Simulation summary

We ran LDA on Li2ZnCdAs2 (P-4m2) and found that its formation energy referenced to the F$\bar{4}$3m phases of LiZnAs and LiCdAs is 7.094 meV per atom.